Task: estimate the r2SCAN with HSE06 band edges result for interstitial H in Zn5TeSe4 in I-4m2 (in the growth that favours it most).
Answer: ΔEf(q = +1) with the Fermi energy at the VBM 1.08 eV and ΔEf(q = -1) with the Fermi energy at the VBM 3.58 eV

Task: estimate the r2SCAN with HSE06 band edges result for a Mg-for-La substitution (Mg_La) in monoclinic La₃SbO₃ in C2/m, monoclinic (4i, frac. coords. 0.13 0 0.9, growth conditions minimizing the defect's E_form) (remark: further charges may be stable).
Answer: ΔEf(q = -1) with the Fermi energy at the VBM 1.54 eV